DFT results

r2SCAN on HSE06 geometries run on zincite (zinc monoxide), complex of an O vacancy defect and an O vacancy defect, charge +1, spin 1/2, about C1 symmetry, nucleus: Zn with 3 O at 1.94 to 1.95 Å, with the most spin (remark: this charge is never the stable one; the isotropic part lacks core polarization) finished: ⁶⁷Zn isotropic hyperfine interaction A_iso = 99.6 MHz, ⁶⁷Zn anisotropic hyperfine constant b (A∥ = a + 2b) = 6.42 MHz
PBEsol on HSE06 geometries run on InGaZnO4 (P2/m), Zn on Ga's site next to Zn on Ga's site, Ga and Zn ordered in rows, charge 0, spin 1, about C2h symmetry, nucleus: Zn with 4 O at 1.93 to 2.01 Å, part of the defect, 2.01 Å from the atom with the most spin, mean of 2 alike (remark: a mean over unlike nuclei or directions; not a gapped ground state in this method; the isotropic part lacks core polarization) finished: ⁶⁷Zn isotropic hyperfine interaction A_iso = -12.7 MHz, ⁶⁷Zn anisotropic hyperfine constant b (A∥ = a + 2b) = 3.39 MHz